Computed values

- tetragonal Co2 Eu1 Ge2 (I4/mmm): HSE06 net magnetic moment μ 1.41 μ_B/atom
- monoclinic Ga1 O8 P1 V2 (C2/m): PBEsol net magnetic moment μ 0.17 μ_B/atom